F6FeGaRb [P312, No. 149], +3.6% [0001]/[1-100] shear strain | r²SCAN | largest spin moment on one atom 3.591 μB | shear stress 0.482 GPa